Simulation summary

Within PBE+D3(BJ), ordered InSe$_{0.75}$S$_{0.25}$ (Pm, #6) is found to have a bulk elastic modulus of 28 GPa.

Y2VPO8 (I-4m2) was studied in SevenNet-l3i5 (machine-learned potential), where its bulk elastic modulus equals 128 GPa.

Cs$_{2}$PbSnCl$_{6}$ (Fm-3m, #225) was studied in PET-MAD-S 1.6 (machine-learned potential), where its bulk elastic modulus equals 24 GPa.

Within EAM (force field), Mo$_{2}$Co (I4/mcm, #140) is found to have a bulk elastic modulus of 252 GPa.

ordered GaAs$_{0.2}$Sb$_{0.8}$ (I-4, #82) was studied in MACE-MPA-0 (machine-learned potential), where its bulk elastic modulus equals 49 GPa.

HfMoN2 (P-6m2) was studied in PET-OMat-S (machine-learned potential), where its bulk elastic modulus equals 286 GPa.

Within MACE-MPA-0 (machine-learned potential), LiCuBi$_{2}$O$_{6}$ (R32, #155) is found to have a bulk elastic modulus of 80 GPa.

Within WC, K2TaBiO6 (Fm-3m) is found to have a bulk elastic modulus of 131 GPa.